## PtLi2Sb [F-43m], wavelength: 800, thickness: 10
DFT-PBEsol results
polarization contrast in reflectance at 800 nm: 0 points

## HgNa [Cmmm], wavelength: 800, thickness: 10
DFT-PBEsol results
polarization contrast in reflectance at 800 nm: 8 points